Crystal  Symmetry  Case  Method  Remark  Result
amorphous mixed oxide of indium, gallium and zinc in the atomic proportions 1:3:6  -  O atom (bonded to 1 Ga and 3 Zn; 2.92 Å from the defect) at an O vacancy holding two H (charge 0; as two H on metals; the missing O was bonded to 1 Ga and 3 Zn; nearest metals Zn at 2.0 Å, Zn at 2.1 Å, Ga at 2.6 Å, Zn at 2.8 Å and Zn at 3.3 Å)  r2SCAN meta-GGA  not checked against measurements; a learned potential made the glass; with the core hole its sign may differ  initial-state O 1s binding-energy shift (relative to its element's mean in the defect-free film) 0.11 eV; initial-state O 1s binding-energy shift (relative to the same atom without the defect) -0.03 eV
oxidation of the Si-Si bond in the SiGeSn cluster model Si(SiH3)(SnH3)(OH)-SiH3 by aqueous H2O2  -  single-step oxidation in 1 M etchant, 3 extra water molecules treated explicitly  r2SCAN-D4/SMD//B3LYP-D4  this method missed its lab check; the change with temperature is unreliable; a lower path may exist  log10 of the Eyring rate per bond in s⁻¹ (80 °C, 1 mol/L of etchant) -0.3
Ga vacancy with added 3 H near the interface of amorphous SiO2 on amorphous InGaZnO4 (model 2)  -  distance from interface 1 into the amorphous InGaZnO4: 2.4 Å  HSE06 hybrid DFT  one site in one model; includes a wider rearrangement of the stack; an unsure charge correction; not checked against measurements  binding energy (positive if bound) relative to 3 separate atoms of interstitial H 5.0 Å into the amorphous InGaZnO4 (Fermi level at the VBM of amorphous InGaZnO4) -0.23 eV
Be-doped layered hexagonal ZnO (33.3% of cation sites, layers held flat)  -  fully relaxed, single Zn32Be16O48 SQS  r2SCAN+rVV10  not checked against measurements  lattice constant a 3.148 Å; lattice constant c 4.685 Å
bare CoSi2(111), ending in a Si-Co-Si trilayer  -  C atom (bonded to 4 Si of the surface) of reacted CF (split into C (on Si) and F (on Si)), coverage 0.91 per nm²  RPBE ΔSCF on r2SCAN+rVV10 geometries  not checked against measurements; other products may be lower  core-level C 1s binding-energy shift (relative to C bonded to 4 H in gaseous CH4, after adding the adsorbate-free surface's work function) -3.08 eV
cubic ordered In0.75Al0.25As  P-43m  substitutional Sn on the As site (Sn_As), ordered compound, μ_i set to the pure elements  HSE06 hybrid DFT  not checked against measurements  formation energy with Fermi level in mid gap 2.08 eV; most stable charge with Fermi level in mid gap -1 e; formation energy with Fermi level at valence band top (charge +1) 1.99 eV; formation energy with Fermi level at valence band top (charge 0) 2.09 eV; formation energy with Fermi level at valence band top (charge -1) 2.60 eV
gas-phase reaction SnH2I2 → SnH2I + I  -  -  a collision-limit estimate on r2SCAN-D4//PBE0-D3(BJ)  not checked against measurements  log10 of an upper bound on the high-pressure rate constant in s⁻¹ (200 °C) -10.6; log10 of an upper bound on the high-pressure rate constant in s⁻¹ (300 °C) -5.8; log10 of an upper bound on the high-pressure rate constant in s⁻¹ (400 °C) -2.5
Si(100)-(2×1), with one F on each dimer atom  -  etch step (*Ge)SiF3 + HF(g) → *GeH + SiF4(g) (HF breaking the last Si-Ge back bond; once the site has reacted with 2 F2; Ge in place of two of the site's Si neighbours), 1.18 nm² cell  RPBE//r2SCAN+rVV10  r2SCAN+rVV10 missed its lab check on barriers; a barrierless path may exist; a higher saddle may lie on the way; a lower path may exist; other bonds change too; the saddle covers only a later part of the step  activation barrier (from the start of the path) 1.79 eV; transition-state energy (relative to the separated reactants) 0.61 eV
OH-terminated amorphous HfO2 (6.7 OH nm⁻²)  -  HfI4 adsorbed on a full inhibitor layer of acetylacetone (enol) (bound by Hacac + OH* → C5H7O2* + H2O; 3.3 per nm²), less one molecule per cell,, simulation cell cross-section 1.19 nm²  ωB97M-V//r2SCAN+rVV10  not checked against measurements; includes a rearrangement of the surface; one patch of a glass that a learned potential made  molecular adsorption energy (negative if bound) -1.88 eV
non-crystalline In-Ga oxide of metal composition In:Ga = 1:2  -  Ga atom (neighbours O at 1.82, 1.88, 1.90 and 1.93 Å; H at 2.04 Å; nearest metal Ga at 2.87 Å; 2.04 Å from the defect) at interstitial H (charge 0; as H on metal; nearest metals Ga at 2.0 Å, Ga at 2.7 Å, Ga at 2.8 Å, Ga at 3.0 Å and Ga at 3.1 Å)  HSE06 on r2SCAN geometries  a learned potential made the glass; this method's Ga and In couplings were 30 to 70% too small in two measured radicals; the isotropic part lacks core polarization; this form is never the stable one in HSE06  isotropic ⁶⁹Ga hyperfine coupling -117 MHz; principal ⁶⁹Ga hyperfine value (smallest in size) -89.0 MHz; principal ⁶⁹Ga hyperfine value (middle in size) -130 MHz; principal ⁶⁹Ga hyperfine value (largest in size) -132 MHz
clean cation-polar (A) GaAs(111)-2×2 surface  -  reaction CBr4(g) → CBr3* + Br* (dissociative adsorption; CBr3 goes to the As atom and Br to the Ga atom) at two bonded surface atoms (bare Ga and bare As), periodic surface cell, 1.66 nm²  r2SCAN+rVV10  this method missed its lab check on barriers; other bonds change too  reverse barrier 1.46 eV
(101) surface of α-cristobalite SiO2 with a single-silanol density of 4.9 nm⁻²  -  surface O atom (bonded to Si; accepting an H bond from N, accepting 2 H bonds from O; 0.3 Å below the adsorbate-free surface's top heavy atom) beside reacted N,N'-dimethylacetamidine (turned into C4H11N2 (with H from the slab, with no bond to the surface)), at a coverage of 0.61/nm²  PBEsol ΔSCF on r2SCAN+rVV10 geometries  its lab check passed, but had no case like this; other products may be lower  core-level O 1s binding energy (from the vacuum level of the adsorbate-free surface, calibrated to one measured line) 535.64 eV; core-level O 1s binding-energy shift (relative to the substrate's own line) -2.30 eV
zinc-blende AlAs  F-43m  vacancy of As, charge +3, atom: As with 4 Al at 2.39 to 2.51 Å, 4.1 Å from the defect  HSE06 ΔSCF on r2SCAN geometries  such values missed their lab check  core-level As 3d binding-energy shift (relative to the perfect crystal) 1.02 eV
adsorbed MoO2I2 on Mo(321)  -  -  RPBE//rev-vdW-DF2  the same calculation in rev-vdW-DF2 missed its lab check  adsorption energy (negative if bound) -4.81 eV; formation energy (against Mo(s), HI(g), H2O(g) and H2(g)) -5.63 eV
the reaction CO2* → CO* + O* on Ni-terminated δ-Ni2Si(100) (axes b < a < c)  -  -  harmonic transition-state theory on RPBE//rev-vdW-DF2  the reactant is unbound in this method, so this means little  log10 of the forward rate constant in s⁻¹ (200 °C) 6.9; log10 of the forward rate constant in s⁻¹ (300 °C) 8.0; log10 of the forward rate constant in s⁻¹ (400 °C) 8.7
OH-terminated amorphous TiO2 (4.1 OH nm⁻²)  -  reaction O-H* + Ru(EtCp)(dmpd) → O-Ru(dmpd)* + EtCpH (Ru(EtCp)(dmpd) = (2,4-dimethylpentadienyl)(ethylcyclopentadienyl)ruthenium), simulation cell cross-section 1.46 nm²  r2SCAN+rVV10  this method missed its lab check on barriers; one patch of a glass that a learned potential made  activation barrier (from the adsorbed state) 1.64 eV; transition-state energy (relative to the separated reactants) 0.22 eV